Computed values

Within DFT (r2SCAN), Ga3Co2 (P4, no. 75) is found to have a formation energy from the elements of -0.1 eV atom⁻¹. Within DFT (r2SCAN), BeB9O16H3 (P1, no. 1) is found to have a formation energy from the elements of -2.3 eV atom⁻¹. Within r2SCAN+rVV10, CuAgSrSiSe4 (I-4, no. 82) is found to have a formation energy from the elements of -0.9 eV atom⁻¹. Ir3La5Ba (C2/m, no. 12) was studied in DFT (r2SCAN), where its formation energy from the elements equals -0.6 eV atom⁻¹. Within DFT (r2SCAN), CuMoSi2 (C2/c, no. 15) is found to have a formation energy from the elements of -0.3 eV atom⁻¹. Within r2SCAN+rVV10, Th9CeLa5 (P3m1, no. 156) is found to have a formation energy from the elements of 0.0 eV atom⁻¹. AuBO3 (C2, no. 5) (spin-unpolarized) was studied in DFT (r2SCAN), where its formation energy from the elements equals -1.2 eV atom⁻¹. Within DFT (r2SCAN), ScNbO3 (P1) is found to have a formation energy from the elements of -3.3 eV atom⁻¹. Within DFT (r2SCAN), CaLiP (Pnma, no. 62) is found to have a formation energy from the elements of -1.2 eV atom⁻¹. Within DFT (r2SCAN), CrGe2 (Pnma, no. 62) is found to have a formation energy from the elements of 0.1 eV atom⁻¹. SiTe2Se2 (R-3m, no. 166) was studied in r2SCAN+rVV10, where its formation energy from the elements equals -0.1 eV atom⁻¹. In3SbS4 (P1, no. 1) (spin-unpolarized) was studied in r2SCAN+rVV10, where its formation energy from the elements equals -0.5 eV atom⁻¹.